As1 Nd3 Se3 in P2_13 by r2SCAN+rVV10 → shear modulus 45 GPa, tensile modulus 112 GPa
HfAs2O7 (hafnium pyroarsenate) in C2 by r²SCAN → shear modulus 47 GPa, tensile modulus 121 GPa
As1 Cu1 Se1 in Pbcn by r²SCAN → shear modulus 29 GPa, tensile modulus 75 GPa
Be1 Ca7 Mn8 O48 Te8 in P1 by r2SCAN+U → shear modulus 58 GPa, tensile modulus 148 GPa